According to r²SCAN, an O atom (bonded to 2 Ga and 1 Zn; 2.86 Å from the defect) at interstitial H (charge -1; as a hydroxyl; nearest metals Ga at 2.3 Å, Ga at 2.4 Å, Ga at 2.4 Å, Ga at 2.9 Å and Ga at 3.0 Å) in amorphous gallium-zinc oxide (5:1 Ga:Zn) (remark: such values missed their lab check; a learned potential made the glass; metals trap two of the electrons, and in HSE06 such forms are almost never as stable as charge +1) has a quadrupole coupling C_Q of ¹⁷O of 4.84 MHz and a field-gradient asymmetry η of 0.35.
According to r²SCAN, an O atom (bonded to 1 In and 3 Zn; to 1 In, 1 Ga and 2 Zn without the defect; 3.84 Å from the defect) at an O vacancy (charge 0; the missing O was bonded to 1 In, 1 Ga and 2 Zn; nearest metals Zn at 1.7 Å, In at 1.7 Å, Ga at 2.0 Å, Zn at 2.4 Å and Zn at 3.5 Å) in amorphous In-Ga-Zn oxide (In:Ga:Zn = 2:1:3) (remark: such values missed their lab check; a learned potential made the glass; it may ionize in a larger cell; includes a lasting rearrangement of the glass; the sign means little, as η is near 1) has a quadrupole coupling C_Q of ¹⁷O of 1.47 MHz and a field-gradient asymmetry η of 0.93.